[r2SCAN-D4//rev-vdW-DF2] solid In2(tmeda)(Me)6, hypothetical P21/c molecular crystal with 2 formula units in the primitive cell, packing taken from the Ga analog (remark: the same calculation in rev-vdW-DF2 missed its lab check on differences between like compounds; melting and decomposition are ignored; this method overstates metal-organics' vapor pressures, on average over tenfold; the real compound may be bridged, and far less volatile; a very soft mode may overstate the entropy and pressure): common logarithm of the equilibrium vapor pressure in Pa at 25 °C = 0.5, common logarithm of the equilibrium vapor pressure in Pa at 75 °C = 3.1, common logarithm of the equilibrium vapor pressure in Pa at 125 °C = 5.1, sublimation temperature at 1 Torr vapor pressure = 327 K